- N_O in low-density a-InGaZnO4 (5.24 g/cm³), O site, d(Ga–O) = 1.84, 1.84 Å and d(Zn–O) = 2.04 Å in the defect-free cell: HSE06 (remark: a learned potential made the glass; not checked against measurements, and a related check on crystals missed; one site in one model) reaction energy ΔE for V_O (charge 0) + ½N2 → filled site (charge -1) with EF at the conduction band minimum (negative if favourable) 0.59 eV, reaction energy ΔE for V_O (charge +2) + ½N2 → filled site (charge -1) with EF at the conduction band minimum (negative if favourable) -0.38 eV